Within HSE12, an isolated sheet of LaFI₂ (bilayer, 0° twist, I atop I) is found to have a calculated lowest direct bandgap of 4.086 eV.

Within HSE06+D3, InHSe in P1̄, triclinic is found to have a calculated E_gap of 2.15 eV.

ZnSnSSe in P3m1, trigonal was studied in vdW-DF2 (remark: doubtful: it includes the strain energy of another functional's geometry), where its ΔH_f equals -0.51 eV per atom.

Within PET-OMat-S (machine-learned potential), NiFeVHf in P4mm, tetragonal is found to have a C44 of 44.13 GPa, a highest Γ-point phonon frequency of the simulation cell of 263.6 cm^-1, a Poisson's ratio (Voigt–Reuss–Hill average) of 0.364, a polycrystalline P-wave velocity of 4.774 km/s, an isotropic aggregate V_S of 2.209 km/s and a Θ_D (elastic) of 308.9 K.